Simulation summary

| Crystal | Case | Method | Average Bader charge per Ce atom [e] | Average Bader charge per Hf atom [e] | Average Bader charge per Zr atom [e] | Average Bader charge per O atom [e] |
|---|---|---|---|---|---|---|
| polar orthorhombic (Pca21) Hf0.5Zr0.5O2 with Ce on 12.5% of the cation sites | clamped to the polar phase's (111) plane at -2% biaxial strain, in its own lowest orientation, one quasi-random Hf14Zr14Ce4O64 cell | r2SCAN+rVV10 | 2.41 | 2.73 | 2.69 | -1.33 |